Calculated properties

* monoclinic AgZn₂GaS₂Se₂ [No. 8]: LMBJ (remark: doubtful) hole effective mass m_h* harmonically averaged over directions 0.948 m0
* KTlMnSnI6 [R3]: PBEsol hole effective mass m_h* harmonically averaged over directions 0.397 m0, max. atomic spin moment m_s 4.172 μ_B
* tetragonal LiAgAlInS₄ [No. 82], strained +2.25% in shear between [001] and [100]: PBEsol (remark: doubtful) hole effective mass m_h* harmonically averaged over directions 0.788 m0
* tetragonal Sr₂Sc₂O₅ [No. 123], uniaxial strain ∥ [100]: -3%: HSE06 (remark: doubtful) hole effective mass m_h* harmonically averaged over directions 1.127 m0
* orthorhombic CaN₆ [No. 70], -3.6% equibiaxial strain in (100), other strain components zero: HSE06 (remark: doubtful) hole effective mass m_h* harmonically averaged over directions 4.144 m0
* tetragonal Rb₂TeO₂F₄ [No. 87]: SCAN (remark: doubtful) hole effective mass m_h* harmonically averaged over directions 5.761 m0
* CIN [R3m]: r2SCAN+D3(BJ)+SOC hole effective mass m_h* harmonically averaged over directions 1.547 m0
* tetragonal Ag₅FI₄ [No. 139]: GFN1-xTB (tight binding) (remark: doubtful) hole effective mass m_h* harmonically averaged over directions 0.702 m0
* monoclinic Sr₂LaNbO₆ [No. 12]: vdW-DF2 hole effective mass m_h* harmonically averaged over directions 3.276 m0
* tetragonal K₂CaH₄ [No. 139]: PBEsol (remark: doubtful) hole effective mass m_h* harmonically averaged over directions 2.331 m0
* rhombohedral Ga₆PAs₅ [No. 146]: r²SCAN hole effective mass m_h* harmonically averaged over directions 0.167 m0, median ħω of optical transitions 4.263 eV
* tetragonal Na₂InH₅ [No. 123]: PBEsol hole effective mass m_h* harmonically averaged over directions 0.683 m0